DFT results

DFT-PBE gives thortveitite-type In2Si2O7 (remark: doubtful: it includes the strain energy of another functional's geometry) an energy of formation of -2.14 eV/atom.

PET-OMAD-S (machine-learned potential) gives the (110) surface of Li2ScAg2 (C2/m) (6.9 Å film) a surface energy of 1.02 J/m2.

MACE-MPA-0 (machine-learned potential) gives MgZnCd2O4 (Cmc2_1) a shear modulus (Hill average) of 27.97 GPa, a Young's modulus (Hill average) of 76.91 GPa, a highest zone-centre vibration of the computed cell of 508.6 cm⁻¹, an energy of mixing from MgZn3O4 and MgCd3O4 in the Cmc21 structure of 5.872 meV/atom, a Poisson's ratio (Hill average) of 0.375 and a longitudinal speed of sound in a polycrystal of 5.074 km/s.

DFT-PBE gives a GaAl4P4As(0 1 0) slab (Cm) (7.9 Å film) an ionization energy of 5.59 eV.

LDA+U gives substitutional vanadium on the hafnium site in HfGeO4 (C2/c) (1 in 4) a largest spin moment on one atom of 1.059 μB.

DFT-PBEsol predicts that chalcopyrite CdSiAs2 has a highest zone-centre vibration of the computed cell of 380.3 cm⁻¹.

DFT-PBE gives ordered Sn0.5Ge0.5 (Pmma) (remark: doubtful: it includes the strain energy of another functional's geometry) an energy of formation of 0.07 eV/atom.

AM05 gives the (001) surface of ZrTa2C3 (Immm) (4.8 Å film) (remark: doubtful: it includes the strain energy of another functional's geometry) a surface energy of 4.20 J/m2.

DFT (LDA) gives a MgC2(0 0 1) slab (I4/mmm) (14.1 Å film) (remark: doubtful: it includes the strain energy of another functional's geometry) a surface energy of 1.27 J/m2.

DFT (LDA) gives a CoAgAl2(1 1 0) slab (P4/mmm) (6.0 Å film) a density of states within about 0.2 eV of the Fermi level of 0.774 states/eV per atom, a spin polarisation near the Fermi level of -10.61 % and a largest spin moment on one atom of 0.197 μB.

PBE+D3 predicts that the point defect v_La[0] (site 2 of 2) in LiLa4AuO8 (Cmmm) (28-atom cell) has a calculated widest gap near the Fermi level of 1.461 eV and a calculated gap between filled and empty levels of 0.000 eV.

DFT-PBEsol predicts that the point defect v_O[0] in HfOS (P2_13) (24-atom cell) has a calculated widest gap near the Fermi level of 1.276 eV and a calculated gap between filled and empty levels of 1.105 eV.